DFT results

At the r²SCAN level, Ir5Ni [P4/mmm] (under biaxial strain of +2% in the (110) plane, other dimensions fixed) shows a mean density of states in a window of roughly ±0.2 eV centred on E_F of 1.040 states/eV per atom, an E_strain of 25.20 meV per atom and an average in-plane normal stress (+ tensile, − compressive) of 14.00 GPa.

According to r²SCAN, Y2SiSe [P4/mmm] has an e-ph resistivity at 300 K (I ∥ ab) of 20.56 μΩ cm, a phonon-induced electrical resistivity in the c direction at 300 K of 20.63 μΩ cm, a λ of 0.128 and an electron MFP at 300 K of 21.10 nm.

At the r²SCAN level, Ca5B3O9F [Cm] (uniaxial [010] strain of +1.5%) shows a longest F–X distance (X = first-shell neighbor) of 2.462 Å and a mean lateral strain ε_lat of -0.387 %.

At the r²SCAN level, BeZnS2 [I-42d] shows a volume of 16.8 Å3/atom.

According to r²SCAN, NaLiS [P42/mmc] has a ΔE_f of -1.34 eV/atom.

At the HSE level, orthorhombic ZnSiN2 [Pna21] (+1.8% shear strain between [001] and [100]) shows a calculated minimum direct band gap of 5.155 eV.

According to r²SCAN, Mg2SiO4 [Cmc21] (+2.4% biaxial strain in the (001) plane, other dimensions held) has a calculated band gap of 5.20 eV. In experiments on unstrained Mg2SiO4 (forsterite, Pnma), the band gap is 8.4 eV (single crystal).

According to GGA-PBEsol, AuAg4Sn [C2/m] has a wavenumber of the lowest-lying optical phonon at the Brillouin zone centre (negative if imaginary) of 58.55 cm⁻¹.